Computed values

InHI (Immm, No. 71)
functional: PBEsol
volume: 28.7 Å³/atom

TaTi2Mo5 (I4/mmm, No. 139)
functional: PET-OMAD-S (machine-learned potential)
volume: 15.5 Å³/atom